First-principles data

antiparallel bilayer of HfSe2 with its upper layer shifted 5/12 of the cell's long diagonal from AbC CbA stacking, at +2% biaxial strain, sites lettered from the bottom, anions in capitals, AbC AcB is at 1/3
functional: r2SCAN+rVV10
remark: not checked against measurements
relative energy ΔE (reference: AbC AcB stacking): 7.77 meV per unit cell
d_int (distance between the layers' facing atomic planes): 3.250 angstrom
change in electrostatic potential from the bottom vacuum to the top vacuum: 32.0 mV

antiparallel (AP) bilayer HfS2 at 50% of the sliding displacement from AbC/AcB to AbC/BaC, ε_xx = ε_yy = -4%, atomic planes listed from the bottom, A/B/C for anions and a/b/c for cations
functional: rev-vdW-DF2
remark: not checked against measurements; sensitive to the choice of valence shells
relative energy ΔE (reference: AbC AcB stacking): 10.91 meV per unit cell
d_int (distance between the layers' facing atomic planes): 3.067 angstrom